Crystal	Symmetry	Functional	Bulk modulus K [GPa]
ScGa5N6	P3m1	PET-MAD-S 1.6 (machine-learned potential)	177
CuSe	F-43m, No. 216	PET-MAD-S 1.6 (machine-learned potential)	81